Computed values

optB86b-vdW on r2SCAN geometries gives copper diffusing by the vacancy mechanism in intermetallic Ni2Al3 [P-3m1] (on the Ni sublattice, in a pair with one Ni vacancy) (remark: not checked against measurements) a solute-vacancy binding energy (positive if they attract) of 0.05 eV.
PBEsol on r2SCAN geometries gives scandium diffusing by the vacancy mechanism in intermetallic RuAl [Pm-3m] (from substitutional Sc on the Ru sublattice plus an Ru vacancy, the most stable pair having Sc on an Al site) (remark: not checked against measurements; the host rearranges differently round the pair and the lone vacancy) a solute-vacancy binding energy (positive if they attract) of 0.15 eV.
RPBE on r2SCAN geometries gives Hf migration by the vacancy mechanism in NbN [P-6m2] (on Nb's site, paired with a vacancy of Nb) (remark: not checked against measurements) a solute-vacancy binding energy (positive if they attract) of 0.34 eV.
PBEsol on r2SCAN geometries predicts that silicon diffusing by the vacancy mechanism in hafnium carbide (HfC) [Fm-3m] (on the Hf sublattice, in a pair with one Hf vacancy) (remark: not checked against measurements) has a solute-vacancy binding energy (positive if they attract) of 1.89 eV.
optB86b-vdW on r2SCAN geometries gives tungsten diffusing by the vacancy mechanism in tantalum nitride (TaN) [P-62m] (on the Ta sublattice, in a pair with one Ta vacancy) (remark: not checked against measurements; may not be converged with the cell's size) a solute-vacancy binding energy (positive if they attract) of 0.41 eV.
optB86b-vdW on r2SCAN geometries gives Bi migration by the vacancy mechanism in RhAl [Pm-3m] (on Rh's site, paired with a vacancy of Rh) (remark: not checked against measurements; may not be converged with the cell's size) a solute-vacancy binding energy (positive if they attract) of 0.38 eV.
r2SCAN predicts that iridium diffusing by the vacancy mechanism in molybdenum phosphide (MoP) [P-6m2] (on the Mo sublattice, in a pair with one Mo vacancy) (remark: not checked against measurements; a structure wasn't relaxed in its final electronic state) has a solute-vacancy binding energy (positive if they attract) of 0.32 eV.
r2SCAN gives lithium diffusing by the vacancy mechanism in molybdenum carbide (Mo2C) [Pbcn] (Mo-site substitution plus Mo vacancy, a < c < b cell convention) (remark: not checked against measurements) a solute-vacancy binding energy (positive if they attract) of 0.35 eV.
r2SCAN gives germanium diffusing by the vacancy mechanism in intermetallic NbAl3 [I4/mmm] (on the Al sublattice, in a pair with one Al vacancy) (remark: not checked against measurements) a solute-vacancy binding energy (positive if they attract) of 0.39 eV.